First-principles data

Formula  Space group  System  Method  Remark  EA [eV]  experiment
(11-20)-oriented ordered Zn0.5Hg0.5S0.5Te0.5 surface  #156  film thickness 8.6 Å  r2SCAN meta-GGA  -  4.27  -
(11-20)-oriented LiScTe2 surface  #160  film thickness 4.6 Å  GGA-PBEsol  -  3.96  -
(11-20)-oriented ordered AlP0.75As0.25 surface  #160  film thickness 3.9 Å  HSE06+D3(BJ)  -  3.48  -
(11-20)-oriented ferroelectric LiNbO3 surface  -  film thickness 5.1 Å  optB86b-vdW  -  3.20  LiNbO3 (R3c): electron affinity = 1.5 eV
bulk Janus 3R-MoSSe  -  sheet, 2-layer-thick film  HSE06@PBE  doubtful  3.20  -
(010)-oriented BeZnSTe surface  #8  film thickness 7.7 Å  HSE06@PBE  -  3.03  -
(10-10)-oriented wurtzite ZnTe surface  -  film thickness 11.3 Å  PW91  -  3.73  ZnTe (zincblende, F-43m): electron affinity = 3.53 eV (300 K)
Pb3SnI8  #10  sheet, 1L nanosheet  r2SCAN+D3(BJ)  -  3.63  -
orthorhombic tridymite (SiO2)  #20  (110) slab, film thickness 13.2 Å  PBE+D3(BJ)  -  4.99  SiO2 (amorphous): electron affinity = 0.9 eV (300 K, approximate)
(001)-oriented tetragonal BaO2 surface  -  film thickness 3.5 Å  MS2  -  1.38  -
Cs2HF  R-3m  (11-20) surface, 8.6 Å film  GGA-PBE  -  0.77  -
(100)-oriented Cd2ZnS2Se surface  #44  film thickness 4.1 Å  PBEsol+D3(BJ)  -  3.73  -